DFT results

Formula & System & Functional & Remark & Energy of the transition state less that on the clean surface, both relative to the gas [eV] \\
\hline
decomposition of *Mo(C$_6$H$_6$)(CO)$_3$ to *Mo(C$_6$H$_6$)(CO)$_2$ and *CO on C$_6$H$_6$-modified Mo(110) (C$_6$H$_6$ coverage 1.7 nm⁻²) & surface cell area 1.75 nm² & rev-vdW-DF2 & this method missed its lab check on clean surfaces' barriers; the barrier may be too high, as the path starts above the reactants' lowest state; the clean surface's value is doubtful & 0.15 \\